| crystal | symmetry | functional | mean Bi–neighbor distance (4 nearest neighbors) [angstrom] |
|---|---|---|---|
| Ag2Si4Bi5As | P1 | r2SCAN | 2.756 |